First-principles data

crystal, symmetry, method, remark, Θ_D (elastic) [K]
Au2TlGa3, Fmm2, PET-OMAD-S (machine-learned potential), -, 146.6
InWO₃, #221, PET-MAD-S 1.6 (machine-learned potential), -, 467.8
CsRb₅O₂Br₂, #139, MACE-MPA-0 (machine-learned potential), -, 177.4
Co₃NiAg₄Cu₈, #156, PET-OMat-S (machine-learned potential), -, 316.0
ordered Cd₀.₇₅Hg₀.₂₅Te, #215, PBEsol, -, 152.3
ordered InSb₀.₂₅As₀.₇₅, #215, PBEsol, "doubtful: the k-mesh, or the interpolation on it, may be too coarse", 185.4
AgCuBr₂, #160, PBE, -, 130.9
InGaAlP₃, #44, SevenNet-l3i5 (machine-learned potential), -, 371.3
ordered AgBr₀.₂₅Cl₀.₇₅, #221, PBE, -, 136.2
Li₄AgCl₅, #139, PBE, -, 279.8
NbVP₂, #44, PBE, -, 583.3
Cd5HgS3Se3, Pm, PET-OMAD-S+D3(BJ) (machine-learned potential), -, 174.0